{"compound": "PtPd2NiGe4 (platinum palladium nickel germanide)", "space_group": "Pm, monoclinic", "method": "PBE", "lattice constant a [Å]": 5.691, "lattice constant b [Å]": 3.632, "lattice constant c [Å]": 6.180, "density [g/cm³]": 9.842, "mean distance to the nearest neighbour [Å]": 2.468, "β of the conventional cell [°]": 90.02}